Q: What does r2SCAN meta-GGA give for a sheet of GeSb2Se2Te2 (remark: doubtful)?
A: The ionization potential (IP) is 5.85 eV.

Task: estimate the PET-OMat-S+D3(BJ) (machine-learned potential) result for ordered WSe1.5Te0.5 in P3m1 (P3m1 chemical order, 20% hetero-pairs).
Answer: total energy with respect to the P-3m1 configuration with 20% unlike-atom pairs 0.016 meV atom⁻¹

Task: estimate the DFT (PBE) result for WTiV2O8 in C2/m (+3% uniaxial strain along [100]).
Answer: cell volume per atom 10.8 Å^3/atom

Task: estimate the DFT (PBEsol) result for ordered Hf0.5Zr0.5O2 in R-3m.
Answer: computed bandgap energy 3.43 eV